Q: What does r²SCAN+D3(BJ)-ATM give for the (001) surface of NbSn2 (space group I4/mmm, tetragonal) (13.9 Å film)?
A: The γ_surf is 1.25 J/m².

Task: estimate the LAK result for the (110) surface of TaRuAu (space group I4mm, tetragonal) (4.7 Å film) (remark: doubtful: it includes the strain energy of another functional's geometry).
Answer: γ_surf 1.56 J/m²

Q: What does r²SCAN give for the (110) surface of Sr4ZnIn3 (space group P4/mmm) (8.3 Å film)?
A: The γ_surf is 0.58 J/m².

Q: What does HISS+SOC give for the (110) surface of CaYAuSn (space group F-43m, cubic) (7.8 Å film) (remark: doubtful: it includes the strain energy of another functional's geometry)?
A: The γ_surf is 0.74 J/m².

Task: estimate the SevenNet-0 (machine-learned potential) result for the (11-20) surface of Ni2CuIn2 (space group P3m1) (4.2 Å film).
Answer: γ_surf 0.84 J/m²

Q: What does SevenNet-l3i5 (machine-learned potential) give for the (010) surface of BaGaTaO5 (space group C2/c, monoclinic) (9.4 Å film)?
A: The γ_surf is 1.82 J/m².

Task: estimate the r²SCAN result for the (10-11) surface of Nb6Ni7 (space group R-3m, rhombohedral) (8.2 Å film).
Answer: γ_surf 2.71 J/m²

Q: What does HSE06 give for the (100) surface of Ti3Co (space group Imm2, orthorhombic) (5.7 Å film) (remark: doubtful: it includes the strain energy of another functional's geometry)?
A: The γ_surf is 2.17 J/m².

Task: estimate the r²SCAN+SOC result for the (001) surface of Pt4AuSn (space group P21/m, monoclinic) (13.8 Å film) (remark: doubtful: it includes the strain energy of another functional's geometry).
Answer: γ_surf 1.08 J/m²

Q: What does HISS give for the (001) surface of Ba4PdAu (space group C2/c, monoclinic) (6.4 Å film) (remark: doubtful: it includes the strain energy of another functional's geometry)?
A: The γ_surf is 0.30 J/m².

Task: estimate the PBEsol result for the (11-20) surface of LaNiCu2 (space group R3m) (8.2 Å film).
Answer: γ_surf 1.43 J/m²

Task: estimate the HSE06 result for the (110) surface of Sc3Rh2Ag (space group P4/mmm, tetragonal) (6.8 Å film) (remark: doubtful: it includes the strain energy of another functional's geometry).
Answer: γ_surf 1.45 J/m²

Q: What does PBEsol+D3(BJ) give for the (110) surface of AgAsO3 (space group C2/m, monoclinic) (16.3 Å film) (remark: doubtful: it includes the strain energy of another functional's geometry)?
A: The γ_surf is 1.06 J/m².

Task: estimate the PBEsol result for the (100) surface of Rb2CuCl2Br2 (space group Cmce, orthorhombic) (8.1 Å film).
Answer: γ_surf 0.06 J/m²

Task: estimate the r²SCAN result for the (100) surface of NbIr2Cu (space group I4/mmm, tetragonal) (5.9 Å film).
Answer: γ_surf 2.95 J/m²

Task: estimate the MS-PBEl result for the (100) surface of Sc5Fe (space group C2/m, monoclinic) (15.3 Å film) (remark: doubtful: it includes the strain energy of another functional's geometry).
Answer: γ_surf 1.05 J/m²